Simulation summary

compound, space group, system, theory, remark, result, measured
Nb1 Sc2 Zn1, P4/mmm, -, PBEsol, "doubtful: the average over energy may be far from the value at the Fermi level itself, and can even change the other way", electronic density of states near the Fermi level (within about 0.4 eV) 0.916 states/eV per atom, -
Cu1 La6 Se5(010), C2/m, d_slab = 12.7 Å, HSE06, -, calculated energy band gap 0.00 eV, -
Ag2HgSiS3Te, Cm, -, r2SCAN, -, electron effective mass m* 0.17 m₀, -
Be4 P3 Rb1, C2/m, -, CAM-B3LYP, -, calculated energy band gap 4.03 eV, -
platinum silicide, -, "(110)-cut slab, approximately 8 Å thick, with Al on the outermost Si sites", PBEsol, -, vacuum work function 4.48 eV, -
ordered InSe₀.₇₅S₀.₂₅, Pmm2, "substitutional Ge impurity at the In site (GeIn) (site 4 of 4), 1 in every 16 substituted", HSE06+D3(BJ), -, calculated gap between the highest occupied and lowest unoccupied levels 0.000 eV, -
Ag1 Ba1 Si1, P2₁3, "substitutional La impurity at the Ba site (LaBa), 1 in every 8 substituted", PBEsol, -, electronic density of states near the Fermi level (within about 0.4 eV) 0.481 states/eV per atom, -
Al2 In1 Sb3(010), Cc, d_slab = 6.7 Å, PBEsol, -, surface energy γ 0.57 J m⁻², -
Ge2 Hf3, P4/mbm, "substitutional Cr impurity at the Ge site (CrGe), 1 in every 12 substituted", r2SCAN, -, cell parameter a 7.117 Å; unit-cell parameter c 3.701 Å; average distance from the impurity site to the 9 nearest atoms 2.726 Å; change in cell volume per atom 0.025 %, -
Pb6 S2 Se3 Te1, Pm, "substitutional Ge impurity at the Pb site (GePb) (site 5 of 6), 1 in every 12 substituted", r2SCAN, -, energy of substitution 1.17 eV, -
Al2 Ga3 P4 Sb1(010), Cm, d_slab = 7.9 Å, PET-MAD-S 1.6 (machine-learned potential), -, surface energy γ 0.80 J m⁻², -
Fe5 Ni7(100), C2/m, d_slab = 15.8 Å, r2SCAN, -, magnetic moment 1.64 Bohr magnetons per atom, -
P1 Pd2, Fm3̄m, -, PET-OMat-S (machine-learned potential), -, volume per atom 15.7 Å³/atom, -
La1 O1 P1 Zn1(100), P4/nmm, d_slab = 10.0 Å, PBEsol, -, calculated energy band gap 0.89 eV, bulk La1 O1 P1 Zn1 (P4/nmm): band gap = 1.5 eV (approximate)
Hg1 Mg2 Te5 Zn2(100), Imm2, d_slab = 4.4 Å, r2SCAN+rVV10, -, ionisation energy 5.69 eV, -
Ba2Sr4MgIn, P4mm, -, HSE06, -, calculated energy band gap 0.00 eV, -
2H delafossite YCuO₂(112̄0), -, d_slab = 5.3 Å, LDA, -, electron affinity 2.37 eV, -
Hf6VAs2, P31m, -, r2SCAN, -, electronic density of states near the Fermi level (within about 0.4 eV) 0.709 states/eV per atom, -
Ge1 Hf2, I4/mcm, "substitutional Ba impurity at the Hf site (BaHf), 1 in every 16 substituted", r2SCAN, -, energy of substitution 4.34 eV, -
BaSrCrNbO6, F-43m, -, HSE06, not the ground state, bulk modulus B0 178 GPa, -
Ca5 Ir3 O12, P6̄2m, "substitutional Li impurity at the Ca site (LiCa) (6-fold site), 1 in every 10 substituted", HSE06, -, electronic density of states near the Fermi level (within about 0.4 eV) 0.280 states/eV per atom, -
Mg3Cd2HgTe6, Cm, "neutral Cd vacancy (site 1 of 2), 36-atom cell, from the pure elements", MACE-MPA-0 (machine-learned potential), -, E_form 1.54 eV, -
Ag1 Au2 Zn4, C2/m, -, r2SCAN, -, volume per atom 16.6 Å³/atom, -
Cd1 F6 Ni1 Rb2, Fm3̄m, "substitutional In impurity at the Ni site (InNi), 1 in every 4 substituted", r2SCAN+rVV10, "not the ground state; doubtful: the moment doesn't fit the electron count, so bands are partly filled on this k-mesh", calculated largest Eg near the Fermi energy 2.259 eV; calculated gap between the highest occupied and lowest unoccupied levels 0.000 eV, -